PET-OMAD-S (machine-learned potential) run on WMoSiGe3 in Cm finished: lowest zone-centre optic mode frequency (negative when imaginary) = 134.5 1/cm
r2SCAN+D3(BJ) run on Ag2Ga2STe3 in P3m1, constrained to the In2Ga2STe3 lattice finished: lowest zone-centre optic mode frequency (negative when imaginary) = -44.22 1/cm
GGA-PBEsol run on NbZn2Ga in P4/mmm, uniaxial strain ∥ [100]: -2.25% finished: lowest zone-centre optic mode frequency (negative when imaginary) = 146.8 1/cm
GGA-PBEsol run on ScRhAu2 in P4/mmm, +3% uniaxial strain along [110], other dimensions held finished: lowest zone-centre optic mode frequency (negative when imaginary) = 93.10 1/cm
PET-OMat-S+D3(BJ) (machine-learned potential) run on α-carbon monoxide in P2_13, under 1 GPa finished: lowest zone-centre optic mode frequency (negative when imaginary) = 103.3 1/cm
rVV10 run on N4S5 in P2_1 finished: lowest zone-centre optic mode frequency (negative when imaginary) = 41.10 1/cm
GGA-PBEsol run on silver indium ditelluride in I-42m, under biaxial strain of -0.5% in the (110) plane finished: lowest zone-centre optic mode frequency (negative when imaginary) = 24.72 1/cm
MACE-MPA-0 (machine-learned potential) run on NiAuAg2 in R3m finished: lowest zone-centre optic mode frequency (negative when imaginary) = 47.71 1/cm